Computed values

formula & system & functional & remark & biaxial strain of the α-In2Se3-type Ga2Se3 layer [%] & magnitude of the electrostatic potential step across a lone α-In2Se3-type Ga2Se3 layer on this lattice [V] & equi-biaxial in-plane strain ε_∥ in PtSe2 [%] \\
\hline
van der Waals heterostructure of monolayer PtSe2 on polar monolayer Ga2Se3 (α-In2Se3 structure) & 1×1 on 1×1 cells, the polar layer strained to fit & r2SCAN+rVV10 & not checked against measurements & -2.36 & 1.343 & 0.00 \\